Calculated properties

With r2SCAN+rVV10, we obtain for a ferroelectric o-phase (Pca21) Hf<sub>0.5</sub>Zr<sub>0.5</sub>O<sub>2</sub> (111) layer between two grounded Ru (0001) contacts (6 cation planes thick, ordered alloy, hcp Ru strained to fit the film, abrupt single-domain model, polarization counted from cubic fluorite, with Al in place of the metal of the electrode's first plane at its top interface, polarized toward the top interface, at the interface that the polarization points toward) (remark: not checked against measurements) an areal density of contacts from the film's O to the electrode's Al of 6.6 per nm², a shortest length of contacts from the film's O to the electrode's Al of 1.81 Å, a mean length of contacts from the film's O to the electrode's Al of 1.86 Å, an areal density of contacts from the film's Zr to the electrode's Al of 11.0 per nm², a shortest length of contacts from the film's Zr to the electrode's Al of 2.94 Å and a mean length of contacts from the film's Zr to the electrode's Al of 3.19 Å.